DFT results

formula & space group & case & functional & remark & result & expt. \\
\hline
15R-zinc sulfide & R3m & at 9 GPa & DFT-PBEsol & - & lattice constant a 3.668 Å; lattice constant c 45.09 Å; density 4.620 g/cm³; mean distance to the nearest neighbour 2.248 Å; shortest distance from S to its first shell of neighbours 2.246 Å; longest distance from S to its first shell of neighbours 2.252 Å & ZnS (15R, R3m) at ambient pressure: a = 3.82, c = 46.8 Å (hexagonal axes); ZnS (wurtzite, P63mc) at ambient pressure: density = 4.088 g/cm³ \\
ZrSiC2 & P6_3mc & - & PET-MAD-S 1.6 (machine-learned potential) & - & bulk modulus 157 GPa & - \\
Co2NiIn & I4/mmm & - & PET-OMat-S (machine-learned potential) & - & lowest optical phonon at the zone centre (negative if imaginary) 130.7 cm⁻¹ & - \\
ordered Sc0.5In0.5N & R-3m & +1.5% uniaxial strain along [0001] & DFT-r2SCAN & without LO-TO splitting & highest zone-center phonon 593 cm-1 & - \\
SnGeSb2Te5 & R3m & - & r²SCAN+rVV10 & - & formation energy -0.1 eV/atom & - \\
Ni5Cu3In4 & P3m1 & +2% uniaxial strain along [0001] & DFT-PBEsol & - & volume 14 Å³/atom & - \\
molybdenum diselenide & - & freestanding sheet & DFT-PBE & - & ionization potential 5.3 eV & - \\
ordered Ga0.5Al0.5As0.5Sb0.5 & R3m & +2% biaxial strain in the (10-10) plane, other dimensions held & DFT-PBEsol & doubtful: the gap is so narrow that the bands may be crossed or inverted & calculated smallest direct gap 0.135 eV & - \\